When orthorhombic VWGe2 [Pmm2, No. 25] is calculated with DFT-PBE, the density is 10.33 g/cm³, the mean distance to the nearest neighbour is 2.593 Å, the lattice constant a is 3.046 Å, the lattice constant b is 3.877 Å, the lattice constant c is 5.174 Å and the mean distance from the Ge site to its 6 nearest neighbours is 2.606 Å.
When cubic Ru2SrPbO6 [Fm-3m, No. 225] is calculated with SCAN, the net magnetic moment is 0.40 μB per atom.
When monoclinic VZr3Hf2N6 [C2, No. 5] (uniaxial strain ∥ [010]: -1.5%) is calculated with DFT-PBE, the theoretical band gap is 0.00 eV.
We ran MACE-MPA-0 (machine-learned potential) on monoclinic HfSrSb6 [Cm, No. 8] (at a pressure of 3 GPa) and found that its volume is 26.9 Å³ per atom.
We ran MEAM (force field) on B2 PdAl [Pm-3m] (-1% biaxial strain in the (110) plane) and found that its lowest optical phonon at the zone centre (negative if imaginary) is 251.8 cm⁻¹.
We ran DFT (LDA) on rhombohedral Zn7MgO8 [R3m, No. 160] ((10-10)-plane biaxial strain: -1.5%) and found that its mean electron effective mass is 0.14 electron masses.
When monoclinic In2O3 [C2/m, No. 12] ((100)-plane biaxial strain: -1%) is calculated with DFT-PBEsol, the mean electron effective mass is 0.15 electron masses. In experiments on unstrained In2O3 (Ia-3), the electron mass is 0.3 m_e (crystalline).
We ran PET-OMat-S (machine-learned potential) on NaFeAs [P4/nmm] (-2% uniaxial strain along [001]) and found that its volume is 17.9 Å³ per atom.
When InGaNAs [P3m1] (+1.2% uniaxial strain along [1-100]) is calculated with DFT-PBE, the density of states at the Fermi level is 0.344 states/eV per atom.
When monoclinic Ge3Si3Sb8 [Pm, No. 6] is calculated with PET-OMat-S (machine-learned potential), the formation energy is 0.32 eV per atom.
We ran DFT-PBEsol on tetragonal Ti2SrSnO6 [P4mm, No. 99] (remark: doubtful) and found that its hole mass (harmonic mean over directions) is 0.733 m_e.
When orthorhombic TiTa3C4 [Pmmm, No. 47] (uniaxial strain ∥ [010]: +1.5%) is calculated with DFT-PBE, the energy relative to the unstrained cell is 4.845 meV/atom and the uniaxial stress, positive in tension is 9.385 GPa.
We ran DFT-HSE06 on orthorhombic NbCu3Se2S2 [Cmm2, No. 35] and found that its theoretical band gap is 2.39 eV.
We ran DFT (LDA) on rhombohedral Mg2AsBr [R3m, No. 160] and found that its formation energy is -0.81 eV per atom.
We ran PET-OMat-S (machine-learned potential) on tetragonal Ba2SbTaO6 [P4/mmm, No. 123] (remark: without LO-TO splitting) and found that its highest zone-center phonon frequency is 629 cm⁻¹.
We ran DFT-PBE on orthorhombic GaInP2 [Amm2, No. 38] and found that its energy relative to the Pmn21 order is 9.085 meV/atom.